First-principles data

| Crystal | Space group | System | Method | Remark | Result |
|---|---|---|---|---|---|
| monoclinic HfO2 | P21/c | Sr on Hf's site, charge -1, spin 1/2, about C1 symmetry, nucleus: Hf with 7 O at 2.04 to 2.23 Å, 6.77 Å from the atom with the most spin | PBEsol on HSE06 geometries | this charge is never the stable one | integrated spin magnetization in the atom's Voronoi volume 0.000 electrons |
| 4H-carborundum | - | Hg_Si, 4H polytype, charge 0, spin 1, on the hexagonal site of Si, about Cs symmetry, nucleus: Si with 4 C at 1.84 to 1.88 Å, 1.84 Å from the atom with the most spin | DD-PBE0 on HSE06 geometries | - | integrated spin magnetization in the atom's Voronoi volume 0.002 electrons |
| sinoite (disilicon dinitride oxide) | - | N_O–B_Si pair, charge -1, spin 1/2, about C1 symmetry, nucleus: Si with 4 N at 1.69 to 1.75 Å, 1.69 Å from the atom with the most spin | HSE06 | - | integrated spin magnetization in the atom's Voronoi volume 0.015 electrons; s-orbital spin population in the atom's PAW sphere -0.004 electrons; net p-electron spin within the atom's projector augmented-wave sphere -0.006 electrons; d-projected spin magnetization within the atom's PAW sphere 0.012 electrons |
| HfZrO4 (hafnium zirconate) | Pc, #7 | H_i–La_Zr pair, polar orthorhombic phase, Hf and Zr in alternate (001) planes, charge -1, spin 1/2, about C1 symmetry, nucleus: Zr with 7 O at 2.08 to 2.21 Å, 3.29 Å from the atom with the most spin | r2SCAN on HSE06 geometries | this charge is never the stable one | integrated spin magnetization in the atom's Voronoi volume 0.130 electrons |
| diamond cubic elemental silicon | Fd-3m, #227 | Sn_Si–Se_Si pair, charge +1, spin 1/2, about C3v symmetry, nucleus: Si with 4 Si at 2.35 to 2.36 Å, 3.7 Å from the atom with the most spin, mean of 6 alike | HSE06 | probably depends on the cell's size | integrated spin magnetization in the atom's Voronoi volume 0.012 electrons; s-orbital spin population in the atom's PAW sphere 0.001 electrons; net p-electron spin within the atom's projector augmented-wave sphere 0.001 electrons; d-projected spin magnetization within the atom's PAW sphere 0.001 electrons |
| diamond-cubic germanium | Fd-3m, #227 | V_Ge–N_Ge pair, at the measured lattice, charge -2, spin 1/2, about Cs symmetry, nucleus: Ge with 4 Ge at 2.46 to 2.50 Å, 4.44 Å from the atom with the most spin, mean of 2 alike | PBEsol on HSE06 geometries | probably depends on the cell's size; sensitive to the k-mesh | integrated spin magnetization in the atom's Voronoi volume 0.015 electrons |
| hexagonal La2O3 | P-3m1 | Ge on La's site, charge -2, spin 1/2, about C1 symmetry, nucleus: Ge with 2 O at 1.94 to 1.98 Å and 1 La at 3.25 Å, part of the defect and with the most spin | DD-PBE0 on HSE06 geometries | this charge is never the stable one | integrated spin magnetization in the atom's Voronoi volume 0.492 electrons |
| zinc-blende GaP | F-43m | O on P's site next to Si on Ga's site, charge +1, spin 1/2, about Cs symmetry, nucleus: Si with 1 O at 1.64 Å and 3 P at 2.27 to 2.34 Å, part of the defect, 3.9 Å from the atom with the most spin | r2SCAN on HSE06 geometries | this charge is never the stable one | integrated spin magnetization in the atom's Voronoi volume 0.021 electrons |
| alpha-quartz SiO2 | P3221 | Zr on Si's site next to Zr on Si's site, charge +1, spin 1/2, about C1 symmetry, nucleus: Si with 4 O at 1.59 to 1.63 Å, 3.5 Å from the atom with the most spin | DD-PBE0 on HSE06 geometries | - | integrated spin magnetization in the atom's Voronoi volume 0.000 electrons |
| cubic yttrium sesquioxide | Ia-3, #206 | Hf_Y–Hf_Y pair, charge -1, spin 1/2, on the Y site with 6 O at a mean 2.28 Å and the Y site with 6 O at a mean 2.28 Å, about C1 symmetry, nucleus: Y with 6 O at 2.27 to 2.39 Å, with the most spin | r2SCAN on HSE06 geometries | - | integrated spin magnetization in the atom's Voronoi volume 0.168 electrons |
| zinc blende SiGe | - | Cd_Si, an ordered alloy, charge 0, spin 1, about C3v symmetry, nucleus: Si with 4 Ge at 2.36 to 2.41 Å, 2.36 Å from the atom with the most spin, mean of 3 alike | PBEsol on HSE06 geometries | the ground state is unsure; probably depends on the cell's size | integrated spin magnetization in the atom's Voronoi volume 0.014 electrons |
| monoclinic ZrO2 | P21/c | Ge on Zr's site next to La on Zr's site, charge 0, spin 1/2, about C1 symmetry, nucleus: La with 7 O at 2.24 to 2.52 Å, part of the defect, 4.46 Å from the atom with the most spin | PBEsol on HSE06 geometries | a lower, rearranged state exists | integrated spin magnetization in the atom's Voronoi volume 0.012 electrons |